Computed values

Formula & Space group & Theory & Result \\
\hline
CsNaPtSb2 & Cmcm & r²SCAN+rVV10 & Sb 5p electron count per atom (filled states) 3.8; normalized first moment of the occupied Sb 5p projected density of states about the VBM -2.51 eV \\
NbFe5Al4 & P4/mmm & r2SCAN & Nb 4d electron count per atom (filled states) 4.3; barycentre of the filled part of the Nb 4d band referenced to the Fermi energy -2.77 eV; Fe 3d electron count per atom (filled states) 6.9; barycentre of the filled part of the Fe 3d band referenced to the Fermi energy -2.29 eV; Al 3p electron count per atom (filled states) 2.4; barycentre of the filled part of the Al 3p band referenced to the Fermi energy -4.03 eV \\
C$_{3}$H$_{9}$NOSi & #14 & r²SCAN+rVV10 & N 2p electron count per atom (filled states) 3.2; normalized first moment of the occupied N 2p projected density of states about the VBM -3.18 eV; H 1s electron count per atom (filled states) 0.8; normalized first moment of the occupied H 1s projected density of states about the VBM -3.74 eV; Si 3p electron count per atom (filled states) 2.0; normalized first moment of the occupied Si 3p projected density of states about the VBM -2.93 eV \\
Ca$_{9}$In$_{3}$N$_{2}$ & #164 & r2SCAN & In 5s electron count per atom (filled states) 1.6; normalized first moment of the occupied In 5s projected density of states about the VBM -5.07 eV; In 5p electron count per atom (filled states) 3.4; normalized first moment of the occupied In 5p projected density of states about the VBM -0.89 eV; N 2p electron count per atom (filled states) 4.9; normalized first moment of the occupied N 2p projected density of states about the VBM -2.24 eV \\